Calculated properties

TlCdO2Br (space group P21/m) was studied in r²SCANh, where its theoretical minimum direct energy gap equals 1.69 eV and its ρ$_{calc}$ equals 7.17 g cm⁻³. Within DFT-HSE06, Si4As2S11 (space group Amm2) is found to have a theoretical minimum direct energy gap of 3.49 eV.